Simulation summary

KAlF₄ (potassium aluminium tetrafluoride) [#11] by r²SCAN => electron mass (along c) 0.55 m_e, electron mass (normal to the bc plane) 0.58 m_e, electron mass (along b) 0.60 m_e
C7H3N3O4 [Pbcn] by r2SCAN+rVV10 => electron mass (along a) 1.7 m_e, electron mass (along b) 7.6 m_e, electron mass (along c) 10 m_e
Ba₂CaGa₂As₄ [#12] by r2SCAN+rVV10 => electron mass (along b) 0.11 m_e, electron mass (at 28° from the normal to the ab plane) 0.57 m_e, electron mass (at 6° from [10−1]) 2.1 m_e
KGdBeSe₃ [#63] by r2SCAN+rVV10 => electron mass (along a) 0.55 m_e, electron mass (along b) 1.0 m_e, electron mass (along c) 1.3 m_e
Cs₂CeAg₂Te₄ [#12] by r2SCAN+rVV10 => electron mass (along b) 9.5 m_e
KBaVO₄ [#62] by r²SCAN => electron mass (along a) 12 m_e, electron mass (along c) 13 m_e, electron mass (along b) 25 m_e
Ga2SeS2 [Imm2] by r²SCAN => electron mass (along a) 0.19 m_e, electron mass (along c) 0.24 m_e, electron mass (along b) 0.36 m_e
KNaTiS₃ [#63] by r2SCAN+rVV10 => electron mass (along c) 0.45 m_e, electron mass (along a) 1.0 m_e, electron mass (along b) 11 m_e
AgHgTeI [R3m] by r2SCAN+rVV10 => electron mass (in the ab plane) 0.035 m_e, electron mass (along c) 0.13 m_e
La2P4O13 [C2221] by r²SCAN => electron mass (along a) 8.9 m_e
RbBBr3 [Pnnm] by r2SCAN+rVV10 => electron mass (along c) 0.40 m_e, electron mass (along b) 0.60 m_e, electron mass (along a) 0.81 m_e
YbBiCl₆ [#5] by r2SCAN+rVV10 => electron mass (at 4° from [101]) 39 m_e
Lu₂O₂Se (lutetium oxyselenide) [#164] by r²SCAN => electron mass (in the ab plane) 0.46 m_e, electron mass (along c) 0.47 m_e
Sr₃NiPtO₆ [#167] by r2SCAN+U => electron mass (in the ab plane) 19 m_e, electron mass (along c) 4.0 m_e
RbPb2PuO6 [R3] by r²SCAN => electron mass (in the ab plane) 31 m_e, electron mass (along c) 27 m_e
C₁₁H₁₃BrN₂O₂ [#4] by r2SCAN+rVV10 => electron mass (along a) 1.3 m_e, electron mass (along b) 1.7 m_e